Simulation summary

| compound | symmetry | functional | remark | harmonic mean of the directional hole effective masses [m_e] |
|---|---|---|---|---|
| Mg<sub>3</sub>Al<sub>2</sub>O<sub>6</sub> | R3m, no. 160 | PBE+D3 | doubtful | 3.040 |